DFT results

tetragonal Sn4S5 (I4/m), (001)-oriented surface, slab thickness = 11.1 Å | vdW-DF3-opt1 (remark: doubtful: it includes the strain energy of another functional's geometry) | surface energy: 0.35 J/m²
double hexagonal close-packed iron monohydride, substitutional Co impurity at the Fe site (site 1 of 2), Co doping level: 6.25% | rev-vdW-DF2 | density of states within about 0.4 eV of the Fermi level: 0.593 states/eV per atom | spin polarisation near the Fermi level: -36.61 % | net spin moment of the cell: 32.06 μB | largest spin moment on one atom: 2.266 μB
orthorhombic Co4Ni (Immm), (010)-oriented surface, slab thickness = 5.2 Å | PBEsol+DMFT | largest lasting moment of a d shell in the paramagnet: 1.386 μB | largest instantaneous moment of a d shell: 1.793 μB | mass enhancement of the quasiparticles: 3.571
rhombohedral Hf4Ti4C5 (R3m), substitutional P impurity at the C site (site 3 of 3), 1/10 substitution | TM | density of states within about 0.4 eV of the Fermi level: 0.444 states/eV per atom
trigonal Cd2Hg2SSe3 (P3m1), (11-20)-oriented surface, slab thickness = 6.4 Å | DFT (PBEsol) | electron affinity: 4.30 eV
trigonal Ta2MoCo9 (P-3m1), (0001)-oriented surface, slab thickness = 12.4 Å | r2SCAN+rVV10 | surface energy: 3.35 J/m²
Au2CuSn3 (C2/m), (100) surface, 6.5 Å film | r2SCAN+SOC | density of states within about 0.2 eV of the Fermi level: 0.425 states/eV per atom
rhombohedral Ti7Fe6 (R-3m) | EAM (force field) | shear modulus (Hill average): 60.09 GPa | Young's modulus (Hill average): 158.8 GPa | elastic constant C11: 242.2 GPa | elastic constant C12: 107.7 GPa | elastic constant C13: 90.04 GPa | elastic constant C33: 276.5 GPa
trigonal NaCrSe2 (P-3m1), substitutional Ni impurity at the Cr site, 1/9 substitution | DFT (r2SCAN) | substitution energy: 2.09 eV
orthorhombic sodium monouranate (Na2UO4) (Pbam), (100)-oriented surface, slab thickness = 14.2 Å | r2SCAN+D3(BJ) | surface energy: 0.77 J/m²
orthorhombic Ni8Sn2Sb (Immm), (001)-oriented surface, slab thickness = 16.4 Å | hybrid DFT (HSE06) | theoretical band gap: 0.00 eV
tetragonal Ru2RhAl3 (P4/mmm) | optB88-vdW | density of states within about 0.4 eV of the Fermi level: 0.576 states/eV per atom
monoclinic In6Se3S2 (C2/m), neutral S monovacancy, 33-atom simulation cell | DFT (PBEsol) | density of states within about 0.4 eV of the Fermi level: 0.250 states/eV per atom
rhombohedral CaIn2SnO6 (R3) | DFT (PBEsol) | theoretical widest gap near the Fermi level: 1.712 eV | theoretical gap between filled and empty levels: 1.712 eV
orthorhombic BaPd2P2 (Cmme), substitutional Co impurity at the Pd site (4-fold site), 1/12 substitution | DFT (PBEsol) | lattice constant a: 6.123 Å | lattice constant b: 6.153 Å | lattice constant c: 9.822 Å | mean distance from the doped site to its 4 nearest neighbours: 2.289 Å | change in volume per atom: -0.702 %
monoclinic Ag3SiF7 (Cm) | DFT (PBEsol) | lattice constant a: 8.634 Å | lattice constant b: 7.078 Å | lattice constant c: 5.797 Å